Computed values

According to r2SCAN ΔSCF on r2SCAN+rVV10 geometries, an S atom (in C4H4S; bonded to C, and to 2 Rh of the surface) of reacted thiophene (rearranged) on bare (111)-oriented rhodium surface (1.01 nm⁻² coverage) (remark: not checked against measurements; other products may be lower) has a core-level S 2p3/2 binding-energy shift (relative to S bonded to 2 C in gaseous thiophene, after adding the adsorbate-free surface's work function) of -2.35 eV, an initial-state part of the S 2p3/2 shift (relative to S bonded to 2 C in gaseous thiophene, after adding the adsorbate-free surface's work function) of 1.20 eV and a final-state (screening) part of the S 2p3/2 shift (relative to S bonded to 2 C in gaseous thiophene, after adding the adsorbate-free surface's work function) of -3.55 eV.
In experiments on SrTl (Pm-3m), a = 4.032 Å (CsCl type (B2), X-ray diffraction). At the RPBE level, SrTl in Pm-3m shows a cell length a of 4.191 Å.
At the ωB97M(2)//PBE0-D3(BJ) level, the gas-phase reaction AlCl3 → AlCl2 + Cl (remark: not checked against measurements) shows a ΔH_diss(298 K) of the bond of 479.1 kJ mol⁻¹.
According to ωB97M-V//PBE0-D3(BJ), the gas-phase reaction Hf(NMe2)4 + H2O → Hf(NMe2)3(OH) + HNMe2 (remark: not checked against measurements) has a ΔrH(298 K) of -61.1 kJ mol⁻¹, a reaction Gibbs energy, ΔrG, at T = 298 K and p = 1 bar of -72 kJ mol⁻¹, a reaction Gibbs energy, ΔrG, at T = 500 K and p = 1 bar of -81 kJ mol⁻¹ and a reaction Gibbs energy, ΔrG, at T = 700 K and p = 1 bar of -90 kJ mol⁻¹.
At the r2SCAN+rVV10 level, the reaction Si-O + HF → Si-F + H-O of one molecule with one Si-O bond in organosilicate glass (SiCOH) with CH2 as a quarter of its bridges (modelled as Si32C16O48H32) (at one 1.63 Å bond picked as typical, with the attacked Si bonded to 4 O, and the leaving O to 2 Si at an angle of 144° to the bond) (remark: the glass is a bond-switching model; the highest of 2 saddles; rough, as the saddle's unstable mode wasn't resolved) shows a ZPE(TS) − ZPE(free gas) − ZPE(empty glass) of 0.10 eV.
At the ωB97M-V//r2SCAN+rVV10 with a CCSD(T) cluster correction level, the etch step (*Si)3SiH + HF(g) → (*Si)2SiHF + *SiH (HF breaking the Si-Si back bond) on Si(111) with one H bonded to every outermost Si atom (1.15 nm² surface cell) (remark: not checked against measurements) shows an adsorption energy of the unreacted molecule (negative = exothermic) of -0.10 eV and an energy change from the separated reactants to the product of -0.20 eV.
At the HSE06 level, a Si dangling bond backed by two C and one N near the nitrided SiO₂/4H-SiC(112̄0) interface (0.6 Å into the 4H-SiC from interface 1, total charge 0, reaction: Si-F + H2O → Si-OH + HF) (remark: one path at one site in one model; an end point may not be fully relaxed; the path dips below its start; the reactants have a lower arrangement; not checked against measurements) shows an energy of the initial state with respect to a lone neutral passivated site and a free H2O molecule of 0.59 eV.
At the scalar-relativistic LDA level, an isolated neutral He–Kr atom pair (lowest-energy state found, zero impact parameter, as a function of c.m. collision energy) (remark: the same calculation in r2SCAN missed its lab check on noble gases' repulsion below 80 eV) shows a minimum internuclear distance at a collision energy of 1 eV of 1.932 Å, a minimum internuclear distance at a collision energy of 3 eV of 1.639 Å, a minimum internuclear distance at a collision energy of 10 eV of 1.283 Å, a minimum internuclear distance at a collision energy of 30 eV of 0.936 Å, a minimum internuclear distance at a collision energy of 100 eV of 0.629 Å and a minimum internuclear distance at a collision energy of 300 eV of 0.4188 Å.
At the r2SCAN+rVV10 level, one Cl2 molecule in SiO2 (amorphous, low density) (at the saddle point of the hop through one cell's limiting aperture, a ring window of 10 Si and 10 O atoms, centered 2.81 Å from the closest atom of the undeformed glass, nearest contact Cl–O 2.98 Å) (remark: the glass is a bond-switching model) shows a highest harmonic frequency of the guest (host atoms fixed) of 560 cm^-1, a harmonic wavenumber ν̃ of the 2nd highest guest mode in a rigid glass matrix of 150 cm^-1, a guest harm. vib. freq. (3rd highest, glass fixed) of 110 cm^-1, a 4th highest guest harmonic frequency in the frozen-host approximation of 80 cm^-1 and a 5th highest guest harmonic frequency in the frozen-host approximation of 60 cm^-1.
At the harmonic transition-state theory on rev-vdW-DF2 level, the reaction Ti(N(CH3)2)2(C2H5)Cl* + H* → Ti(N(CH3)2)2Cl* + C2H6* on Al-terminated γ-TiAl(110) (remark: this method missed its lab check on barriers) shows a base-10 logarithm of the per-site forward rate constant in s⁻¹ at 200 °C and unit coverages of 1.8, a base-10 logarithm of the per-site forward rate constant in s⁻¹ at 300 °C and unit coverages of 4.0, a base-10 logarithm of the per-site forward rate constant in s⁻¹ at 400 °C and unit coverages of 5.5 and a common logarithm of the rate constant of the back reaction in s⁻¹ per site, at 300 °C and unit coverages of -1.4.
According to ωB97M-V//ωB97X-D3(BJ), Ru–C6H6 bond cleavage in gas-phase Ru(C6H6) (remark: not checked against measurements; an atom's spin-orbit lowering may be too small) has a bond cleavage energy at 0 K of 1.91 eV.
At the CCSD(T)//PBE0-D3(BJ) level, the gas-phase reaction Ir(acac)(CO)2 → Ir(CO)2 + acac (acac: acetylacetonato) (remark: not checked against measurements; spin-orbit coupling is treated only roughly) shows a ΔH_diss(298 K) of the bond of 439.6 kJ mol⁻¹.
According to r2SCAN, an O atom (bonded to 1 In, 1 Ga and 1 Zn; 2.78 Å from the defect) at interstitial H (charge -1; as a hydroxyl; nearest metals Ga at 2.5 Å, In at 2.7 Å, In at 2.9 Å, In at 2.9 Å and Zn at 3.0 Å) in amorphous InGaZnO4 (remark: not checked against measurements; a learned potential made the glass; it may ionize in a larger cell; metals trap two of the electrons, and in HSE06 such forms are almost never as stable as charge +1; includes a lasting rearrangement of the glass; without the cell's charged background, about 0.2 eV higher per unit of positive charge; with the core hole its sign may differ) has an O 1s binding energy shift in the initial-state approximation, relative to the O mean in the pristine film of -0.30 eV and an O 1s BE shift (initial state only, same atom, defective minus pristine) of 0.08 eV.
At the PBEsol level, diffusion of the Al self-interstitial along the Σ3 (111)[1-10] symmetric tilt grain boundary in CsCl-type IrAl (remark: not checked against measurements; the defect's lowest form includes an antisite, and might come apart) shows a defect formation energy at the boundary minus that of the same defect in bulk IrAl of -8.06 eV.
According to TASK, a silicon dangling bond back-bonded to one oxygen and two germanium atoms near the interface of HfO2/SiO2 on Si0.75Ge0.25(001) biaxially strained to match silicon (0.4-Å depth in Si0.75Ge0.25 relative to interface 4, where the lower (001) face of Si0.75Ge0.25 meets SiO2) (remark: one site in one model; one charge is only metastable; the same calculation in HSE06 failed its lab check on Si and SiC) has a thermodynamic charge transition level ε(+1/0) referenced to the Si0.75Ge0.25 valence band maximum of -0.43 eV.
According to rev-vdW-DF2, CCHCHC on Ir(211) has a nearest-neighbour C_ads–Ir_surf distance of 2.00 Å, a longest intra-adsorbate C-C bond length of 1.49 Å and an internal C-H bond length of the adsorbate of 1.09 Å.
At the ωB97M-V/SMD//B3LYP-D4 level, the H3O⁺-assisted aqueous reaction of HF with the low-k SiOCH model cluster Si(CH3)(OH)2-OSi(OH)3 that breaks the Si–O bond (3 more waters included explicitly, 1 mol dm⁻³ etchant with its components already associated, proceeds associatively) (remark: this method missed its lab check; the change with temperature is unreliable) shows an overall free-energy barrier ΔG‡ (80 °C, largest climb from the reactants or any earlier minimum) of 65.7 kJ mol⁻¹ and a log10 of the pseudo-first-order Eyring rate constant per bond in s⁻¹ at 80 °C and 1 mol/L preassociated etchant of 3.2.
According to RPBE ΔSCF on r2SCAN+rVV10 geometries, a C atom (bonded to 3 H and Sn) of gaseous tris(dimethylamido)(methyl)tin (SnMe(NMe2)3) (free molecule) has a C 1s XPS binding energy on the vacuum scale with single-line experimental calibration of 289.87 eV and an EB(C 1s) − EB(C 1s of C bonded to 4 H in gas-phase CH4) of -0.97 eV.
At the HSE06 (partly with r2SCAN force constants) + T-matrix and Boltzmann transport level, Pt on Al's site in wurtzite AlN in P63mc (charge -3, Pt relaxed off the site, no free-carrier scattering, 1e20 defects/cm³) (remark: the same calculation in r2SCAN missed its lab check on dopants that give free carriers) shows an average mass-only phonon-defect scattering rate at 2 THz of 9.0 ns⁻¹, an average mass-only phonon-defect scattering rate at 3 THz of 190 ns⁻¹, an average mass-only phonon-defect scattering rate at 4 THz of 500 ns⁻¹, an average mass-only phonon-defect scattering rate at 6 THz of 83 ns⁻¹, an average mass-only phonon-defect scattering rate at 8 THz of 57 ns⁻¹ and an average mass-only phonon-defect scattering rate at 12 THz of 76 ns⁻¹.
According to r2SCAN+rVV10, the reaction N-H* + RuCp2 → N-Ru(C5H5)* + CpH (RuCp2 = bis(cyclopentadienyl)ruthenium) on a-Si3N4 with 4.3 NH2/nm² and 4.3 NH/nm² (1.16 nm² supercell) (remark: one patch of a glass that a learned potential made; the slab has a lower form) has a Bader charge of the reacting N atom at the transition state of -1.59 e, a Bader charge of the reacting H atom at the transition state of 0.28 e and a Bader charge of the reacting Ru atom at the transition state of 0.78 e.
At the r2SCAN level, Ge at the symmetric [1-210] tilt grain boundary with (10-11) boundary plane in hcp Ru (solute at the Ru site with the most free volume, 1 atom per 0.66 nm²) (remark: this method missed its lab check) shows an energy of the segregated solute minus that of the solute on a substitutional site in bulk Ru of 0.07 eV.
According to r2SCAN+rVV10, H-adsorbed Cu(110) (θ = 22.3 H/nm², initially adsorbate-free surface) (0.72 nm² surface cell) (remark: from a provisional projection) has an avg. ICOHP (Cu–Cu back bonds, intact), before modification, surface Cu binding 2 added H of -0.84 eV and a mean ICOHP of the intact Cu–Cu back bonds after modification, for surface Cu bonded to 2 added H of -0.70 eV.
At the ωB97M-V//ωB97X-D3(BJ) level, the gas-phase dissociation HNSi⁺ → SiN + H⁺ (parent molecule: iminosilylene) (remark: not checked against measurements) shows a reaction energy for dissociation at 0 K of 8.89 eV.
According to r2SCAN-D4//ωB97X-D3(BJ), the gas-phase dissociative electron attachment e⁻ + Fe(acac) → Fe⁻ + acac (acac: acetylacetonato) (remark: not checked against measurements; a ground state's spin is unsure) has a thermodynamic threshold energy at 0 K of 3.34 eV.
According to r2SCAN-D4//ωB97X-D3(BJ), the reaction ZrClBr2(g) + e⁻ → ZrBr2⁺(g) + Cl⁻(g) + e⁻ (remark: not checked against measurements) has a thermodynamic threshold energy at 0 K of 8.79 eV.
At the r2SCAN+rVV10 level, wurtzite AlN co-doped with Zn (25% of cation sites) and Ta (12.5% of cation sites) (stress-free, Al30Zn12Ta6N48 SQS supercell, one configuration, monodomain) (remark: not checked against measurements) shows a stiffness matrix element C11 of 319 GPa, a stiffness matrix element C12 of 136 GPa, a stiffness matrix element C13 of 114 GPa, a stiffness matrix element C33 of 283 GPa and a stiffness matrix element C44 of 89 GPa.
According to HSE06, Al substituting for Ga in gallium(III) phosphide (GaP) (neutral charge state) has an Al-P bond length (4 nearest P atoms) of 2.36 Å and a longitudinal force constant ΦL(Al–P) for the 4 P atoms nearest to Al of 6.8 eV/Å².
According to PBEsol on HSE06 geometries, Si substituting for Al neighboring an interstitial H atom in sapphire (aluminum oxide) (charge +1, spin 1/2, about C1 symmetry, nucleus: Al with 6 O at 1.87 to 2.00 Å and 1 H at 1.91 Å, 1.91 Å from the atom with the most spin) (remark: this charge is never the stable one; the isotropic part lacks core polarization) has a ²⁷Al Fermi contact coupling A_iso of -14.3 MHz and a ²⁷Al dipolar hyperfine coupling b (A∥ = a_iso + 2b) of 3.74 MHz.
At the r2SCAN level, a Zn atom (bonded to 4 O; 3.00 Å from the defect) at interstitial H (charge -1; as H on metal; nearest metals Zn at 1.6 Å, Zn at 2.7 Å, Zn at 2.8 Å, Zn at 3.0 Å and Zn at 3.2 Å) in amorphous Ga-Zn mixed oxide with a molar Ga-to-Zn ratio of 1:5 (remark: such values missed their lab check; a learned potential made the glass; usually not the lowest form at this charge; includes a lasting rearrangement of the glass) shows a ⁶⁷Zn NMR quadrupolar coupling parameter C_Q of 32.3 MHz and a quadrupolar asymmetry of 0.17.
According to ωB97M-V//ωB97X-D3(BJ), the gas-phase dissociation MeNHNH2 → N2H3 + CH3 (parent molecule: methylhydrazine) (remark: not checked against measurements) has a bond cleavage energy at 0 K of 2.75 eV.
According to r2SCAN+rVV10, tetragonal (P42/nmc) HfO2 co-doped with 3.12 at.% Gd and 3.12 at.% Nb (cation basis) (zero stress, one Hf30GdNbO64 special quasirandom structure (SQS)) (remark: this method missed its lab check) has a total energy relative to the ferroelectric orthorhombic phase (Pca21) of 67.5 meV per formula unit.
At the r2SCAN+rVV10 level, one C atom on freestanding N-doped porous graphene (one C₆ ring removed, N substituting for the 6 rim atoms) (remark: not checked against measurements; roughly relaxed, and needn't be a minimum or a saddle) shows an energy relative to the free atom (held at the neck of the widest channel) of -0.67 eV.